Computed values

| Crystal | Symmetry | Case | Functional | Remark | Result | expt. |
|---|---|---|---|---|---|---|
| Al4As3Sb | Amm2 | - | HSEsol | - | calculated band gap 1.41 eV | - |
| rutile SnO2 | - | - | SCAN | without LO-TO splitting | highest zone-center phonon frequency 778 cm⁻¹ | highest zone-centre phonon 782 cm⁻¹ (rutile, single crystal, B2g) |
| ordered Ge0.5Si0.5O2 | Cmmm, no. 65 | - | PBE0 | - | calculated smallest direct gap 5.899 eV | - |
| Zr3Si3N8 | R3, no. 146 | - | LDA | - | mean electron effective mass 1.06 electron masses | - |
| TaCoIr | Imma | - | SevenNet-l3i5 (machine-learned potential) | - | volume 14.3 Å³ per atom | - |
| InGaAl2S5O | P1, no. 1 | under biaxial strain of -1.5% in the (001) plane | r2SCAN | - | hole mass (harmonic mean over directions) 1.051 m_e | - |
| AuBNBr | P3m1, no. 156 | constrained to the AuBNCl lattice | AM05 | - | mean Fermi velocity 2.025 10⁵ m/s | - |
| CdSiN2 | R3m, no. 160 | - | PBE+D3 | - | formation energy -0.13 eV per atom | - |
| BaPbSn2O6 | Cm, no. 8 | - | r2SCAN | - | mean distance from the Sn site to its 6 nearest neighbours 2.062 Å | - |
| ordered Ge0.5Si0.5C | P-6m2, no. 187 | - | PBE+D3(BJ) | - | lattice constant a 3.161 Å; lattice constant c 6.692 Å; density 3.577 g/cm³; mean distance to the nearest neighbour 1.825 Å; shortest distance from Si to its first shell of neighbours 1.825 Å; longest distance from Si to its first shell of neighbours 1.825 Å | - |
| ordered Ti0.5Zr0.5C | P4/mmm, no. 123 | constrained to the TiTaC2 lattice | PBE | - | mean distance to the nearest neighbour 2.201 Å; mean distance from the Zr site to its 6 nearest neighbours 2.207 Å | - |
| MgCdZnO3 | P3m1, no. 156 | under biaxial strain of -2% in the (0001) plane | rSCAN | - | calculated band gap 1.69 eV | - |
| ordered Rb0.5Na0.5H | P4/mmm, no. 123 | - | PBE+SOC | - | calculated band gap 2.06 eV | - |
| MgZnO2 | Cm | - | mBJ | - | mean electron effective mass 0.41 electron masses | - |
| MoSe2 | - | 2D slab, uniaxial strain of -1.2% in the sheet plane, transverse to the shortest primitive vector | PBEsol | - | lowest optical phonon at the zone centre (negative if imaginary) 167.6 cm⁻¹ | - |
| TaW6 | Fmmm | - | PBEsol | - | formation energy -0.04 eV per atom | - |
| HfNb2TiO8 | Cmm2 | +1.5% biaxial strain in the (010) plane | LAK | - | net magnetic moment 0.17 μB per atom | - |
| GeSSe | - | sheet, on the lattice of SnSSe | HSE03 | - | calculated band gap 0.99 eV | - |
| Sc3InO6 | Pc, no. 7 | - | RPBE | doubtful: it includes the strain energy of another functional's geometry | formation energy -2.78 eV per atom | - |
| CuS | P63mc | - | LDA | - | density 4.843 g/cm³; mean distance to the nearest neighbour 2.198 Å; lattice constant a 3.550 Å; lattice constant c 18.02 Å; mean distance from the Cu site to its 4 nearest neighbours 2.201 Å | CuS (covellite, P63/mmc): density 4.682 g/cm³ (298 K, X-ray density) |
| ordered Ga0.2Sc0.8N | I4/m, no. 87 | - | PBEsol | - | formation energy -1.66 eV per atom | - |
| NbZr2O6 | I4/mmm, no. 139 | - | PBEsol | - | lattice constant a 3.563 Å; lattice constant c 15.00 Å; density 6.476 g/cm³; mean distance to the nearest neighbour 2.168 Å | - |
| PbZrSe2Te | - | 2D slab | MACE-MPA-0 (machine-learned potential) | doubtful: it includes the strain energy of another functional's geometry | formation energy -0.82 eV per atom | - |
| Zr2P2ClBr | - | sheet, -1% biaxial strain in its plane | r2SCAN | doubtful | work function 3.95 eV | - |